Simulation summary

Formula & System & Functional & Remark & Total electrical resistivity, 8 nm wide trench [micro-ohm cm] & Total electrical resistivity, 10 nm wide trench [micro-ohm cm] & Total electrical resistivity, 15 nm wide trench [micro-ohm cm] & Total electrical resistivity, 20 nm wide trench [micro-ohm cm] & Total electrical resistivity, 50 nm wide trench [micro-ohm cm] \\
\hline
polycrystalline CsCl-type RuAl interconnect line with no liner & trench twice as deep as wide, 295 K, diffuse (p = 0) walls, grain length equal to conductor width & r²SCAN + a Boltzmann-Landauer line model & not checked against measurements; some of the line model's inputs missed their lab checks; the grain boundaries' resistance may not be converged; a grain boundary is taken without spin, though a magnetic state lies lower; another form of a grain boundary would change it & 30.6 & 25.7 & 19.3 & 16.1 & 10.4 \\